First-principles data

Calculations on a neutral S vacancy (site 2 of 2) in a sheet of As2S3 (30-atom cell) with PBEsol yield an E_vac − E_CBM of 3.9 eV.
With BLYP, we obtain for an ultrathin sheet of indium(I) chloride (InCl) an E_vac − E_CBM of 2.3 eV.
With PBE, we obtain for the (110) surface of CdO (F-43m) (3.6 Å film) an E_vac − E_CBM of 4.7 eV.
Calculations on the (11-20) surface of wurtzite MgTe (P63mc) (20.5 Å film) with PBEsol yield an E_vac − E_CBM of 3.4 eV.
With PBE, we obtain for the (10-10) surface plane of In2GaAl3N6 (indium gallium aluminum nitride) (P31m, #157) (d_slab = 14.8 Å) an E_vac − E_CBM of 3.9 eV.
With LDA, we obtain for the Si5CGe4(11-20) surface (R3m, #160) (d_slab = 3.8 Å) an E_vac − E_CBM of 4.5 eV.
With optB88-vdW, we obtain for a sheet of In2TeSe (Cm) (1 layer) (remark: doubtful) an E_vac − E_CBM of 4.3 eV.
Calculations on the (100) surface of tetragonal SrHfO3 (I4/mcm) (11.4 Å film) with PBE yield an E_vac − E_CBM of 2.1 eV.